Crystal, Symmetry, System, Theory, Surface energy [J/m²]
BaFe₂(P₂O₇)F₂, "Pmmn, No. 59", "(100) facet, outermost layer half a plane of Fe, subsurface 2 O", r2SCAN+U, 0.8
alpha-ThSi2-type LaSi₂, -, "(112) facet, outermost layer Si, subsurface La", DFT-r2SCAN, 0.8
MgPtNbO₆ (magnesium platinum niobium oxide), "P4₂nm, No. 102", "(100) facet, outermost layer 3 O, subsurface MgPtNb", DFT-r2SCAN, 1.3
α-CoV2O6, C2/m, "(010) surface, ending in half a plane of CoV2O6 over CoV2O6", r2SCAN+U, 0.8
Au₄Ga₃ intermetallic, "I4/mmm, No. 139", "(001) facet, outermost layer Ga, subsurface Au", DFT-r2SCAN, 1.1
ZrCuGa intermetallic, "P6₃/mmc, No. 194", "(10-10) facet, outermost layer CuGa, subsurface 2 Zr", DFT-r2SCAN, 2.1
CsLuCdTe₃ (cesium lutetium cadmium telluride), "Cmcm, No. 63", "(021) facet, outermost layer half a plane of Lu, subsurface Te", r2SCAN+rVV10, 0.5
Sc2CuAu3, P4mm, "(100) surface, ending in half a plane of ScCuAu over ScAu2", DFT-r2SCAN, 1.7